First-principles data

Crystal; Space group; Theory; Calculated band gap with spin-orbit coupling [eV]
Mg-V-Au compound Mg₂VAu₈; C2/m; DFT (r2SCAN); 0.00
Pd-Ag-Au compound Pd₂Ag₄Au₃; C2/m; DFT (r2SCAN); 0.00
CoIrZnGe (cobalt iridium zinc germanide); F4̄3m; DFT (r2SCAN); 0.00
Y₄InSnO (yttrium indium tin oxide); Cmcm; DFT (r2SCAN); 0.00